Computed values

A W dopant on a Hf site paired with an O interstitial in ordered Hf0.5Zr0.5O2 [Pc, #7] (polar orthorhombic phase, Hf and Zr in alternate (001) planes, charge -2, spin 1, about C1 symmetry, nucleus: O with 1 W at 2.01 Å, 1 Zr at 2.11 Å and 1 Hf at 2.15 Å, 2.01 Å from the atom with the most spin) was studied in r²SCAN on HSE06 geometries (remark: in a test radical the isotropic part was over 25% off the all-electron value), where its ¹⁷O A_iso equals -1.82 MHz and its anisotropic ¹⁷O hyperfine coupling constant b (A∥ = a + 2b) equals -2.04 MHz.